| compound | space group | case | theory | phonon-limited resistivity at 300 K [μΩ cm] |
|---|---|---|---|---|
| SrYRu2Ge2 | P4mm | in the unit cell of SrCaRu2Ge2 | PBEsol | 86 |
| NbMo2C2 | R-3m | - | PBEsol | 21 |
| BaTi2N3 | Immm | - | PBEsol | 45 |
| CaYPtGa | Amm2 | - | r2SCAN | 59 |
| ScRuPtSn | I-4m2 | - | r2SCAN | 12 |
| CaRhSiN | P4/nmm | - | PBEsol | 43 |
| Sr2Rh3Al | R-3m | - | PBEsol | 27 |
| Ba2AgO4 | I4/mmm | - | PBEsol | 25 |